## FeCo5Al4 (P4/mmm), (110) surface, 4.0 Å film
DFT (r2SCAN) results
remark: doubtful
surface energy: 2.36 J/m²

## SrYSb (I4/mmm), (001) surface, 8.6 Å film
optPBE-vdW results
remark: doubtful: it includes the strain energy of another functional's geometry
surface energy: 0.44 J/m²

## Pb2SnSSe2(100) surface (Imm2), 6.3 Å thick
hybrid DFT (HSE06) results
surface energy: 0.48 J/m²

## half-Heusler ZrIrAs(110) surface, 4.3 Å thick
DFT (r2SCAN) results
surface energy: 1.78 J/m²

## Nb3In(110) surface (P4/mmm), 12.0 Å thick
OFR2 results
remark: doubtful: it includes the strain energy of another functional's geometry
surface energy: 1.91 J/m²

## MgPt5Ag2(100) surface (I4/mmm), 9.8 Å thick
vdW-DF3-opt1 results
remark: doubtful: it includes the strain energy of another functional's geometry
surface energy: 1.91 J/m²

## Fe5Ni6Ge(001) surface (Immm), 10.5 Å thick
SevenNet-l3i5 (machine-learned potential) results
surface energy: 2.26 J/m²

## YGaN2(11-20) surface (P3m1), 5.3 Å thick
rSCAN results
remark: doubtful: it includes the strain energy of another functional's geometry
surface energy: 1.07 J/m²

## HfMoN2(010) surface (Pnma), 7.5 Å thick
r²SCAN+SOC results
remark: doubtful: it includes the strain energy of another functional's geometry
surface energy: 2.42 J/m²

## Cs2Zn2STe2(010) surface (C2/m), 11.0 Å thick
r²SCAN+D4 results
surface energy: 0.30 J/m²

## Pt4Cu3Al (C2/m), (100) surface, 5.9 Å film
PET-OMat-S (machine-learned potential) results
surface energy: 1.76 J/m²

## Nb5IrRh4 (P4/mmm), (110) surface, 8.0 Å film
hybrid DFT (HSE06) results
remark: doubtful: it includes the strain energy of another functional's geometry
surface energy: 2.75 J/m²

## wurtzite LiBr (P63mc), (10-10) surface, 14.3 Å film
PBEsol+D3 results
surface energy: 0.31 J/m²

## RuIr5(100) surface (Cmmm), 5.7 Å thick
rMS-RPBEl results
remark: doubtful: it includes the strain energy of another functional's geometry
surface energy: 3.29 J/m²

## Zr2TiRuN4(100) surface (P2_1/m), 10.2 Å thick
DFT (r2SCAN) results
surface energy: 2.29 J/m²

## MoCo3Al2(101) surface (P4/mmm), 13.1 Å thick
DFT (PBEsol) results
surface energy: 3.06 J/m²

## tin ditelluride(0001) surface (P-3m1), 11.3 Å thick
DFT (PBEsol) results
surface energy: 0.19 J/m²

## CaMgGa2Al(100) surface (I-4m2), 6.4 Å thick
r²SCAN+rVV10 results
surface energy: 1.22 J/m²

## Fr2TaCl6 (Fm-3m), (111) surface, 18.0 Å film
PET-MAD-S 1.6 (machine-learned potential) results
surface energy: 0.12 J/m²

## Ti3MoC4(010) surface (C2/m), 7.6 Å thick
DFT (r2SCAN) results
surface energy: 3.45 J/m²

## MnAu2Sn6(001) surface (Immm), 21.4 Å thick
optB86b-vdW results
remark: doubtful: it includes the strain energy of another functional's geometry
surface energy: 0.60 J/m²

## CaCu2Ge (P63/mmc), (10-10) surface, 10.7 Å film
DFT (r2SCAN) results
surface energy: 1.31 J/m²

## ZrNi2Cu (I4/mmm), (100) surface, 5.7 Å film
DFT (LDA) results
remark: doubtful: it includes the strain energy of another functional's geometry
surface energy: 2.33 J/m²

## WP4(001) surface (C2/c), 5.4 Å thick
PET-MAD-S 1.6 (machine-learned potential) results
surface energy: 1.09 J/m²

## BaLaTe2(10-10) surface (R-3m), 4.0 Å thick
hybrid DFT (HSE06) results
remark: doubtful: it includes the strain energy of another functional's geometry
surface energy: 0.68 J/m²

## Y5PdIn4(110) surface (P4/mmm), 9.9 Å thick
DFT (r2SCAN) results
surface energy: 0.95 J/m²

## LiLuTe2(11-20) surface (R-3m), 10.5 Å thick
PET-OMat-S+D3(BJ) (machine-learned potential) results
surface energy: 0.85 J/m²

## NaLi4NBr2(11-20) surface (R-3m), 7.6 Å thick
DFT (LDA) results
remark: doubtful: it includes the strain energy of another functional's geometry
surface energy: 0.41 J/m²

## BaRuV2O8(10-10) surface (P-3m1), 14.3 Å thick
r²SCAN+D3(BJ)-ATM results
remark: doubtful: it includes the strain energy of another functional's geometry
surface energy: 1.44 J/m²

## SrCd2Ge2(100) surface (I4/mmm), 8.9 Å thick
rev-vdW-DF2 results
remark: doubtful: it includes the strain energy of another functional's geometry
surface energy: 0.77 J/m²

## Ti5Ge(100) surface (Cmmm), 3.9 Å thick
hybrid DFT (HSE06) results
remark: doubtful: it includes the strain energy of another functional's geometry
surface energy: 1.77 J/m²

## Zr6InC(11-20) surface (R-3), 8.5 Å thick
PET-OMAD-S (machine-learned potential) results
surface energy: 1.60 J/m²